MgHgSe2 (Pna21), (100) surface, 14.8 Å film; LDA; ionisation energy: 5.97 eV
Cl3FK2V (Immm, #71), (010) facet, slab thickness = 4.9 Å; r2SCAN (remark: not the ground state); ionisation energy: 3.39 eV
Pt3Si3Ti2Zr (P3m1, #156), (11-20) facet, slab thickness = 8.4 Å; TM; ionisation energy: 4.08 eV
LaSeF (P63/mmc), (11-20) surface, 8.4 Å film; LDA; ionisation energy: 5.23 eV
HfLa2MgO6 (R-3, #148), (11-20) facet, slab thickness = 11.4 Å; HSE06; ionisation energy: 6.70 eV
Sn4OF6 (P212121), (010) surface, 10.7 Å film; LAK; ionisation energy: 5.79 eV
O4Sc4Se4Ti (C2/m, #12), (100) facet, slab thickness = 13.1 Å; HSE12s; ionisation energy: 4.01 eV
As2BaMnO8 (C2/m, #12), (100) facet, slab thickness = 8.1 Å; PBEsol+U (remark: not the ground state); ionisation energy: 6.34 eV
I6MnSbTl (P312, #149), (11-20) facet, slab thickness = 7.5 Å; PBEsol; ionisation energy: 5.83 eV
Pb5S3Te2 (R-3m, #166), (010) facet, slab thickness = 8.7 Å; r2SCAN; ionisation energy: 4.76 eV
CoMnO4 (Imma, #74), (110) facet, slab thickness = 6.0 Å; r²SCAN+rVV10; ionisation energy: 6.73 eV
CdO (I4/m, #87), (101) facet, slab thickness = 10.4 Å; HISS; ionisation energy: 6.92 eV
BeO (P6_3/m, #176), (0001) facet, slab thickness = 5.5 Å; TASK; ionisation energy: 7.71 eV
SiSn (Pmna, #53), (100) facet, film thickness: 4.2 Å, termination: H; HSEsol+SOC (remark: doubtful: this k-mesh is coarse for a metal); ionisation energy: 5.34 eV
O5Sr2Zn3, film, in (010) orientation,, slab thickness of about 8 Å, indexed in the ordered cell, Zn atoms nearest the surface replaced with Cd; vdW-DF3-opt1; ionisation energy: 4.58 eV
O2PdRb2 (Immm, #71), (010) facet, slab thickness = 9.2 Å; r²SCAN+D3(BJ)-ATM; ionisation energy: 3.00 eV
CSi2Sn (Fmm2, #42), (100) facet, slab thickness = 9.2 Å; r²SCAN+SOC; ionisation energy: 4.99 eV
Bi5SbSe2Te7 (Cm, #8), 2D slab, 2 monolayers; r²SCAN+D3(BJ) (remark: doubtful); ionisation energy: 5.26 eV
MoO2, film, in (111) orientation,, around 8 Å in thickness; PBEsol; ionisation energy: 4.66 eV
BaO6RhTe (P312, #149), (11-20) facet, slab thickness = 5.2 Å; HISS (remark: doubtful: this k-mesh is coarse for a metal); ionisation energy: 7.48 eV
Cu2HgSSe3Si (Cm, #8), (010) facet, slab thickness = 8.0 Å; PBEsol; ionisation energy: 5.52 eV
AgCl2Cs (P4/nmm, #129), (100) facet, slab thickness = 12.4 Å; r2SCAN; ionisation energy: 5.45 eV
Hg2MgTe3 (Cmc2_1, #36), (100) facet, slab thickness = 20.6 Å; HISS; ionisation energy: 5.96 eV
S2Se4Sn3, 2D slab; HSE06; ionisation energy: 6.57 eV
I6InLu (C2, #5), 2D slab, 2 monolayers; HSE06+D3; ionisation energy: 7.10 eV
I6InY (C2, #5), 2D slab, 1 monolayer; rVV10; ionisation energy: 6.45 eV
Br2CdI2Pb (C2/m, #12), 2D slab, 4 monolayers; rVV10; ionisation energy: 6.49 eV
KGeNO (Pca21), (100) surface, 8.6 Å film; PBEsol; ionisation energy: 4.75 eV
Au5Cs4K (P4/mmm, #123), (110) facet, slab thickness = 8.8 Å; r2SCAN; ionisation energy: 3.54 eV
SrMg2I6, Br substituting for I (next to 2 Mg and 1 Sr) in a sheet, 1 in 18; PBEsol; ionisation energy: 6.47 eV
MgO3Zr (R-3, #148), (11-20) facet, slab thickness = 10.7 Å; r²SCAN+SOC; ionisation energy: 6.59 eV
Br6Li2Pd (P-31m, #162), 2D slab, 2 monolayers; r²SCAN+D3(BJ); ionisation energy: 7.40 eV